formula & space group & system & functional & valence band maximum below the vacuum level [eV] \\
\hline
LaLuO3 & Pnma & (010) surface & r2SCAN meta-GGA & 5.46 \\
Fe$_{2}$O$_{2}$(TeO$_{3}$) & P$\bar{1}$ & (001) surface plane & r²SCAN+U & 5.36 \\
Ba6Lu2Al4O15 & P2/c & (101) surface & r2SCAN meta-GGA & 4.07 \\
KSrPO$_{4}$ & Pnma & (210) surface plane & r2SCAN meta-GGA & 6.04 \\
Ni(NO3)2 & P-1 & (01-1) surface & r²SCAN+U+rVV10 & 7.47 \\
CaAl2Te4 & R-3m & (0001) surface & r²SCAN+rVV10 & 4.58 \\
BaZrSb2 & I-42d & (001) surface & r²SCAN+rVV10 & 4.07 \\
Li2H4TeO6 & C2/m & (010) surface & r²SCAN+rVV10 & 7.44 \\
La2Cu2Ti3O10 & Cmce & (010) surface & r2SCAN meta-GGA & 5.34 \\
WSiP$_{3}$ & R3m & (0001) surface plane & r2SCAN meta-GGA & 5.14 \\
La2WO6 & I41/acd & (116) surface & r2SCAN meta-GGA & 6.37 \\
Cs$_{2}$ZrSnTe$_{4}$ & Pbcm & (100) surface plane & r²SCAN+rVV10 & 3.85 \\
BiMg$_{2}$Te$_{2}$ & P$\bar{3}$m1 & (0001) surface plane & r²SCAN+rVV10 & 4.06 \\
Cu6SnO8 & Fm-3m & (110) surface & r²SCAN+U & 5.55 \\
LiHf2N3 & Immm & (001) surface & r2SCAN meta-GGA & 4.28 \\
Si$_{2}$ON$_{2}$ & Ima2 & (010) surface plane & r2SCAN meta-GGA & 6.73 \\